Simulation summary

[HISS] SiO2 on Si0.75Ge0.25(110) strained to Si, Si dangling bond (backed by three Si, a centre of the Pb family) near the interface, 0.7 Å into the Si0.75Ge0.25 from interface 2, total charge +1, reaction: Si-H + H in a bond of the channel → bare Si + H2 (remark: one path at one site in one model; the H2 is bound to the site; an end point may not be fully relaxed; the same calculation in HSE06 missed its lab check): E_IS relative to isolated DB⁰ + H₂(g) + h⁺ at the Si₀.₇₅Ge₀.₂₅ VBM = -0.39 eV, transition-state energy relative to an isolated neutral dangling bond, gas-phase H₂ and a hole at the valence-band maximum of Si₀.₇₅Ge₀.₂₅ = 0.63 eV, energy of the final configuration relative to an isolated uncharged dangling bond, H₂ in vacuum and a hole at the valence-band maximum of Si₀.₇₅Ge₀.₂₅ = -0.12 eV
[HSE06 hybrid DFT] near-interface Si dangling-bond defect (two Ge neighbors, one Si neighbor) in HfO₂/SiO₂/strained Si₀.₇₅Ge₀.₂₅(001) (lattice-matched in plane to Si), 0.6 Å into the Si0.75Ge0.25 from interface 4, the lower (001) face of Si0.75Ge0.25 against SiO2, total charge +1, reaction: Si-H + H on an anion → bare Si + H2 (remark: one path at one site in one model; an end point may not be fully relaxed; this method missed its lab check): E_IS relative to isolated DB⁰ + H₂(g) + h⁺ at the Si₀.₇₅Ge₀.₂₅ VBM = 0.55 eV, transition-state energy relative to an isolated neutral dangling bond, gas-phase H₂ and a hole at the valence-band maximum of Si₀.₇₅Ge₀.₂₅ = 1.03 eV